With RPBE on r2SCAN geometries, we obtain for the Mg primary knock-on atom (PKA) in MgO (magnesium oxide) [Fm-3m, #225] (6-fold coordinated by O, 184 atoms in the cell, 0 K, knock-on direction ≈3° from [100] and 3° from an outward bond vector, O atom 2.1 Å ahead and 0.1 Å off that line, one run with recoil energy 117 eV) (remark: not checked against measurements) a potential energy over the perfect crystal's (at the trajectory's highest frame) of 69.40 eV.

With r2SCAN meta-GGA, we obtain for the C primary knock-on atom (PKA) in C (carbon) [Fd-3m, #227] (E_PKA = 56.3 eV, one run, T = 0 K, 184 atoms, CN = 4 (C), initial velocity along [-1 -0.48 0.9], 16° off the PKA→bonded neighbor vector, impact parameter b = 0.4 Å to C 1.5 Å ahead) (remark: not checked against measurements) a potential energy over the perfect crystal's (at the trajectory's highest frame) of 45.47 eV.

Calculations on a recoiling As atom in GaAs [F-43m] (bonded to 4 Ga, 144-atom cell at 0 K, kicked along [0.32 -0.48 1], 26° from pointing at a bonded neighbour, on a line that passes 1.1 Å from the Ga atom 2.2 Å ahead, one trajectory after a recoil of 17.2 eV) with HSE06 on r2SCAN geometries (remark: not checked against measurements) yield a potential energy over the perfect crystal's (at the trajectory's highest frame) of 14.61 eV.

Calculations on the Si primary knock-on atom (PKA) in SiO2 (silica) (α-quartz type, 4-fold O coordination, 180 atoms per supercell, 0 K, a single 29.7 eV knock-on event about 3° off the compression direction of one of the atom's bonds, at 3° to the vector to a bonded atom and 109° to the c axis, aimed 0.1 Å wide of the O atom 1.6 Å downrange) with r2SCAN molecular dynamics yield a potential energy over the perfect crystal's (at 3.94 fs) of 11.97 eV, a potential energy over the perfect crystal's (at 5.61 fs) of 13.44 eV, a potential energy over the perfect crystal's (at 7.39 fs) of 10.46 eV, a potential energy over the perfect crystal's (at 11.34 fs) of 11.15 eV, a potential energy over the perfect crystal's (at 16.8 fs) of 12.35 eV and a potential energy over the perfect crystal's (at 24.62 fs) of 15.66 eV.

With r2SCAN meta-GGA, we obtain for the Ge primary knock-on atom (PKA) in Ge (germanium) [Fd-3m, #227] (E_PKA = 51.4 eV, one run, T = 0 K, 144 atoms, CN = 4 (Ge), initial velocity along [-0.04 -0.73 1], 35° off the PKA→bonded neighbor vector, impact parameter b = 0.6 Å to Ge 4.0 Å ahead) (remark: not checked against measurements) a potential energy over the perfect crystal's (at the trajectory's highest frame) of 36.72 eV.

Calculations on the O primary knock-on atom (PKA) in HfO2 (hafnium oxide) (baddeleyite structure, monoclinic angle β = 99°, a < b < c, 0 K, cell size 192 atoms, knock-on atom 4-coordinated by hafnium, initial kinetic energy 20.6 eV, directed about 3° from [001] and 50° from one of its outward bond vectors, recoil axis offset 0.2 Å from the oxygen atom 2.6 Å ahead, single simulation) with r2SCAN meta-GGA (remark: not checked against measurements; may be off, as a trajectory didn't conserve energy well) yield a potential energy over the perfect crystal's (at the trajectory's highest frame) of 16.30 eV.

Calculations on the Si primary knock-on atom (PKA) in Si3N4 (silicon nitride) (β-Si3N4 structure, bonded to 4 N, 182-atom cell at 0 K, kicked along [0.18 -0.36 0.18 -1], 49° from pointing at a bonded neighbour, on a line that passes 0.8 Å from the Si atom 4.1 Å ahead, one trajectory after a recoil of 67.5 eV) with r2SCAN molecular dynamics yield a potential energy over the perfect crystal's (at 36.44 fs) of 42.83 eV, a potential energy over the perfect crystal's (at 55.31 fs) of 46.25 eV, a potential energy over the perfect crystal's (at 82.74 fs) of 40.84 eV, a potential energy over the perfect crystal's (at 122.69 fs) of 37.01 eV, a potential energy over the perfect crystal's (at 184.51 fs) of 32.97 eV and a potential energy over the perfect crystal's (at 277.1 fs) of 24.37 eV.

Calculations on the O primary knock-on atom (PKA) in Si2N2O (disilicon dinitride oxide) (single 20.6 eV recoil event, 200-atom sinoite supercell with a > b > c at 0 K, struck atom 2-fold coordinated by Si, momentum directed away from a bond partner and tilted approx. 3° from that bond, at 29° to the direction of a bonded atom and 99° to the c axis, initial line of flight passing 0.5 Å from the N atom 2.7 Å ahead) with r2SCAN molecular dynamics yield a potential energy over the perfect crystal's (at 2.85 fs) of 5.43 eV, a potential energy over the perfect crystal's (at 4.31 fs) of 9.87 eV, a potential energy over the perfect crystal's (at 5.92 fs) of 9.30 eV, a potential energy over the perfect crystal's (at 9.08 fs) of 5.97 eV, a potential energy over the perfect crystal's (at 12.65 fs) of 8.68 eV and a potential energy over the perfect crystal's (at 19.11 fs) of 11.33 eV.

Calculations on the C primary knock-on atom (PKA) in SiC (silicon carbide) [P6_3mc, #186] (single 29.7 eV recoil event, 4H structure, one of the nonequivalent lattice sites, 4-fold coordinated by Si, 192-atom simulation cell, T = 0 K, initial velocity along [0.59 -1 0.41 -0.04] at 34° to a nearest-neighbor direction, aimed 0.4 Å wide of the C atom 3.0 Å ahead) with HSE06 on r2SCAN geometries (remark: not checked against measurements) yield a potential energy over the perfect crystal's (at the trajectory's highest frame) of 26.02 eV.

With r2SCAN molecular dynamics, we obtain for the Si primary knock-on atom (PKA) in Si (silicon) [Fd-3m, #227] (E_PKA = 17.2 eV, one run, T = 0 K, 144 atoms, CN = 4 (Si), initial velocity along [1 -0.62 0.12], 43° off the PKA→bonded neighbor vector, impact parameter b = 1.0 Å to Si 3.7 Å ahead) a potential energy over the perfect crystal's (at 4.17 fs) of 1.27 eV, a potential energy over the perfect crystal's (at 5.25 fs) of 1.92 eV, a potential energy over the perfect crystal's (at 7.48 fs) of 3.38 eV, a potential energy over the perfect crystal's (at 11.07 fs) of 4.94 eV, a potential energy over the perfect crystal's (at 16.28 fs) of 4.99 eV and a potential energy over the perfect crystal's (at 24.68 fs) of 7.30 eV.

Calculations on the O primary knock-on atom (PKA) in Al2O3 (alumina) (structure: corundum, PKA coordination: 4 Al, cell: 190 atoms, temperature: 0 K, recoil angle to [10-10]: ~3°, angle from head-on to a bonded neighbor: 39°, impact parameter: 0.2 Å (O atom 2.9 Å ahead), recoil energy: 56.3 eV, one trajectory) with HSE06 on r2SCAN geometries (remark: not checked against measurements) yield a potential energy over the perfect crystal's (at the trajectory's highest frame) of 39.71 eV.

With RPBE on r2SCAN geometries, we obtain for the Ge primary knock-on atom (PKA) in ordered Si0.5Ge0.5 [F-43m, #216] (E_PKA = 18.8 eV, one run, T = 0 K, 144 atoms, CN = 4 (Si), initial velocity along [0.17 -1 0.01], 48° off the PKA→bonded neighbor vector, impact parameter b = 1.6 Å to Si 4.3 Å ahead) (remark: not checked against measurements) a potential energy over the perfect crystal's (at the trajectory's highest frame) of 13.50 eV.

With r2SCAN molecular dynamics, we obtain for the S primary knock-on atom (PKA) in WS2 (tungsten disulfide) (2H polytype, bonded to 3 W, 150-atom cell at 0 K, at r2SCAN+rVV10's lattice, kicked about 3° off the line of one of its bonds, away from that neighbour, 98° from pointing at a bonded neighbour, 133° from the c axis, on a line that passes 0.3 Å from the S atom 4.8 Å ahead, one trajectory after a recoil of 9.95 eV) a potential energy over the perfect crystal's (at 40.23 fs) of 7.81 eV, a potential energy over the perfect crystal's (at 60.65 fs) of 9.08 eV, a potential energy over the perfect crystal's (at 87.19 fs) of 8.78 eV, a potential energy over the perfect crystal's (at 134.95 fs) of 7.77 eV, a potential energy over the perfect crystal's (at 198.59 fs) of 8.07 eV and a potential energy over the perfect crystal's (at 294.13 fs) of 8.61 eV.

With r2SCAN molecular dynamics, we obtain for a recoiling Al atom in AlN [P63mc] (wurtzite structure, bonded to 4 N, 192-atom cell at 0 K, kicked about 3° off the line of one of its bonds, towards that neighbour, 3° from pointing at a bonded neighbour, 108° from the c axis, on a line that passes 0.1 Å from the N atom 1.9 Å ahead, one trajectory after a recoil of 20.6 eV) a potential energy over the perfect crystal's (at 3.78 fs) of 3.72 eV, a potential energy over the perfect crystal's (at 4.81 fs) of 6.25 eV, a potential energy over the perfect crystal's (at 7.3 fs) of 9.76 eV, a potential energy over the perfect crystal's (at 11.38 fs) of 7.07 eV, a potential energy over the perfect crystal's (at 15.92 fs) of 10.42 eV and a potential energy over the perfect crystal's (at 23.72 fs) of 14.98 eV.